{"compound": "Mg6SeS5", "space_group": "P-62m", "method": "r2SCAN+D4", "volume [Å³ per atom]": 18.0}